compound, space group, functional, length of lattice vector a [angstrom], c-axis lattice parameter [angstrom], D_calc [g cm⁻³], mean distance to the closest neighbouring atom [angstrom]
MgCdZnSnS4, I-4, DFT-HSE06, 5.963, 11.26, 3.724, 2.452